detailed balance with unit sticking on r²SCAN+rVV10//rev-vdW-DF2 predicts that adsorbed CH$_3$NHCCH on Al/Co-terminated CoAl(110) (remark: the same calculation in rev-vdW-DF2 missed its lab check on binding energies; the slab's lower magnetic state isn't used) has a lg(k$_{des}$/s⁻¹) at T = 200 °C of -20.7, a lg(k$_{des}$/s⁻¹) at T = 300 °C of -14.0 and a lg(k$_{des}$/s⁻¹) at T = 400 °C of -9.3.

detailed balance with unit sticking on rev-vdW-DF2 gives Br adatom on Mo(110) (remark: this method missed its lab check on binding energies) a lg(k$_{des}$/s⁻¹) at T = 200 °C of -28.4, a lg(k$_{des}$/s⁻¹) at T = 300 °C of -21.0 and a lg(k$_{des}$/s⁻¹) at T = 400 °C of -15.8.

detailed balance with unit sticking on rev-vdW-DF2 gives SiH3F adsorbed on Mo/Si-terminated tetragonal MoSi2(110) (remark: this method missed its lab check on binding energies) a lg(k$_{des}$/s⁻¹) at T = 200 °C of 1.9, a lg(k$_{des}$/s⁻¹) at T = 300 °C of 4.3 and a lg(k$_{des}$/s⁻¹) at T = 400 °C of 6.1.

detailed balance with unit sticking on rev-vdW-DF2 predicts that atomic I adsorbed on N/Ti-terminated TiN(100) (remark: this method missed its lab check on binding energies) has a lg(k$_{des}$/s⁻¹) at T = 200 °C of -17.4, a lg(k$_{des}$/s⁻¹) at T = 300 °C of -12.0 and a lg(k$_{des}$/s⁻¹) at T = 400 °C of -8.2.

detailed balance with unit sticking on optB88-vdW//rev-vdW-DF2 gives NiCp(NO) adsorbed on Ni-terminated δ-Ni2Si(100) (axes b < a < c) (remark: the same calculation in rev-vdW-DF2 missed its lab check on binding energies) a lg(k$_{des}$/s⁻¹) at T = 200 °C of -12.7, a lg(k$_{des}$/s⁻¹) at T = 300 °C of -7.4 and a lg(k$_{des}$/s⁻¹) at T = 400 °C of -3.8.

detailed balance with unit sticking on RPBE//rev-vdW-DF2 gives adsorbed HN(CH$_3$)$_2$ on Al/Ir-terminated IrAl(110) (remark: the same calculation in rev-vdW-DF2 missed its lab check on binding energies) a lg(k$_{des}$/s⁻¹) at T = 200 °C of 12.9, a lg(k$_{des}$/s⁻¹) at T = 300 °C of 13.5 and a lg(k$_{des}$/s⁻¹) at T = 400 °C of 14.0.

detailed balance with unit sticking on optB88-vdW//rev-vdW-DF2 gives C$_2$H$_2$* on Si-terminated HfSi(210) (cell axes b < c < a) (remark: the same calculation in rev-vdW-DF2 missed its lab check on binding energies) a lg(k$_{des}$/s⁻¹) at T = 200 °C of -6.7, a lg(k$_{des}$/s⁻¹) at T = 300 °C of -2.5 and a lg(k$_{des}$/s⁻¹) at T = 400 °C of 0.4.

detailed balance with unit sticking on optB88-vdW//rev-vdW-DF2 gives AlH2(hfac) adsorbed on Rh(111) (hfac: hexafluoroacetylacetonate) (remark: the same calculation in rev-vdW-DF2 missed its lab check on binding energies; some starts fell apart, so it may be short-lived) a lg(k$_{des}$/s⁻¹) at T = 200 °C of -12.1, a lg(k$_{des}$/s⁻¹) at T = 300 °C of -6.6 and a lg(k$_{des}$/s⁻¹) at T = 400 °C of -2.8.

detailed balance with unit sticking on r²SCAN+rVV10//rev-vdW-DF2 predicts that SiCl$_3$CH$_3$ on the Si-terminated IrSi(011) surface (axes b < a < c) (remark: the same calculation in rev-vdW-DF2 missed its lab check on binding energies) has a lg(k$_{des}$/s⁻¹) at T = 200 °C of 10.6, a lg(k$_{des}$/s⁻¹) at T = 300 °C of 11.4 and a lg(k$_{des}$/s⁻¹) at T = 400 °C of 12.0.

detailed balance with unit sticking on optB88-vdW//rev-vdW-DF2 gives TiCl4 adsorbed on Si-terminated C49-TiSi2(021) (axes a < c < b) (remark: the same calculation in rev-vdW-DF2 missed its lab check on binding energies) a lg(k$_{des}$/s⁻¹) at T = 200 °C of 10.3, a lg(k$_{des}$/s⁻¹) at T = 300 °C of 11.2 and a lg(k$_{des}$/s⁻¹) at T = 400 °C of 11.7.

detailed balance with unit sticking on rev-vdW-DF2 predicts that Ru(PhEt)(chd) adsorbed on Ru(10-11) (PhEt: ethylbenzene, chd: 1,3-cyclohexadiene) (remark: this method missed its lab check on binding energies) has a lg(k$_{des}$/s⁻¹) at T = 200 °C of -4.6, a lg(k$_{des}$/s⁻¹) at T = 300 °C of -0.6 and a lg(k$_{des}$/s⁻¹) at T = 400 °C of 2.1.

detailed balance with unit sticking on RPBE//rev-vdW-DF2 gives AlCl2F adsorbed on the Al-terminated Al3Ta(110) surface (remark: the same calculation in rev-vdW-DF2 missed its lab check on binding energies) a lg(k$_{des}$/s⁻¹) at T = 200 °C of 0.7, a lg(k$_{des}$/s⁻¹) at T = 300 °C of 3.5 and a lg(k$_{des}$/s⁻¹) at T = 400 °C of 5.5.

detailed balance with unit sticking on optB88-vdW//rev-vdW-DF2 gives CpH adsorbed on Ir(211) (remark: the same calculation in rev-vdW-DF2 missed its lab check on binding energies) a lg(k$_{des}$/s⁻¹) at T = 200 °C of -15.1, a lg(k$_{des}$/s⁻¹) at T = 300 °C of -9.3 and a lg(k$_{des}$/s⁻¹) at T = 400 °C of -5.3.

detailed balance with unit sticking on rev-vdW-DF2 gives CH3CHO adsorbed on Si-terminated CoSi2(111) (remark: this method missed its lab check on binding energies) a lg(k$_{des}$/s⁻¹) at T = 200 °C of 7.7, a lg(k$_{des}$/s⁻¹) at T = 300 °C of 9.5 and a lg(k$_{des}$/s⁻¹) at T = 400 °C of 10.7.

detailed balance with unit sticking on optB88-vdW//rev-vdW-DF2 gives SiI$_3$OCH$_3$ on the Si-terminated (10-12) surface of TaSi$_2$ (remark: the same calculation in rev-vdW-DF2 missed its lab check on binding energies) a lg(k$_{des}$/s⁻¹) at T = 200 °C of 10.5, a lg(k$_{des}$/s⁻¹) at T = 300 °C of 11.8 and a lg(k$_{des}$/s⁻¹) at T = 400 °C of 12.6.

detailed balance with unit sticking on optB88-vdW//rev-vdW-DF2 gives CH3CHNCH3 adsorbed on Sc/Si-terminated ScSi(010) (axes c < a < b) (remark: the same calculation in rev-vdW-DF2 missed its lab check on binding energies; the program warned about an electronic state) a lg(k$_{des}$/s⁻¹) at T = 200 °C of -0.2, a lg(k$_{des}$/s⁻¹) at T = 300 °C of 2.9 and a lg(k$_{des}$/s⁻¹) at T = 400 °C of 5.0.